| formula | symmetry | functional | result |
|---|---|---|---|
| Li4OsO5 | I4/m | DFT-r2SCAN | volume 9 Å^3/atom |
| NpPa2CdO8 | I-4m2, No. 119 | DFT-r2SCAN | E(VB) − E(VB−1) in the spin channel of the valence-band maximum 0.00 eV |
| VSe2O6 | P4cc, No. 103 | r2SCAN+U | electron occupation of the 3d subshell per vanadium atom 3.0; VBM-referenced center of mass of the occupied V 3d partial DOS -3.24 eV; electron occupation of the 4p subshell per selenium atom 2.0; VBM-referenced center of mass of the occupied Se 4p partial DOS -5.93 eV; electron occupation of the 2p subshell per oxygen atom 4.7; VBM-referenced center of mass of the occupied O 2p partial DOS -3.83 eV |
| orthorhombic WF6 | - | r2SCAN+rVV10 | mean Bader effective charge Q_B of W 3.51 e; mean Bader effective charge Q_B of F -0.58 e |
| CsCrP2O7 | P21/c | r2SCAN+U | volume 14 Å^3/atom |
| InCoHf2 | C2/m, No. 12 | DFT-r2SCAN | elastic constant C11 167 GPa; elastic constant C12 97.5 GPa; elastic constant C13 70.9 GPa; elastic constant C22 173 GPa; elastic constant C23 73.1 GPa; elastic constant C33 197 GPa |
| SnDy3Na3Se8 | R-3m, No. 166 | r2SCAN+rVV10 | d_NN(Sn–Se) 2.74 Å; d_NN(Dy–Se) 2.84 Å; d_NN(Na–Se) 2.97 Å |
| Pu2CaBa3O9 | P-3m1, No. 164 | DFT-r2SCAN | calculated smallest direct band-gap energy E_g,dir 1.09 eV; calculated band gap with SOC 1.05 eV |
| C10H11BrN4 | P-1 | r2SCAN+rVV10 | elastic constant C45 -2.2 GPa; elastic constant C46 1.6 GPa; elastic constant C56 -1.7 GPa |
| KMoOCl4 | P21/c | r2SCAN+U+rVV10 shifted to the HSE06 gap | n (λ = 589 nm, E at 19° to a) 1.97; n_b(589 nm) 2.01; index of refraction at 589 nm for light polarized 22° from the c-axis 2.05 |
| PtIrMgSc | P4mm, No. 99 | DFT-r2SCAN | absolute value of the nuclear quadrupole coupling constant of magnesium 1.70 MHz; frequency of the uppermost Mg NQR line 0.511 MHz |
| Au3Y2La2 | I213, No. 199 | DFT-r2SCAN | intraband plasma frequency 1.48 eV; root mean square (RMS) electron velocity on the Fermi surface 1.55 ×10⁵ m/s; ρλ 37.6 ×10⁻¹⁶ Ω m² |
| Bi2Ba | C2/m, No. 12 | r2SCAN+rVV10 | barium electric field gradient (V_zz) 3.32 ×10²¹ V/m²; Ba quadrupolar asymmetry parameter η_Q 0.94; absolute value of the nuclear quadrupole coupling constant of barium 18.9 MHz; frequency of the uppermost Ba NQR line 10.8 MHz |
| Tl2CuHgBr6 | C2/m | r2SCAN+U+rVV10 | E_above_hull 28 meV/atom; ρ_calc 6.25 g/cc; ΔE_f with SOC -0.628 eV/atom |
| Cu3Pd4Ti2 | C2/m, No. 12 | DFT-r2SCAN | average Bader volume of Ti 9.5 Å3; average Bader volume of Pd 17.0 Å3; average Bader volume of Cu 12.5 Å3 |
| UTeO5 | Pbcm, No. 57 | r2SCAN+rVV10 | average Bader volume of U 14.2 Å3; average Bader volume of Te 16.9 Å3; average Bader volume of O 13.2 Å3 |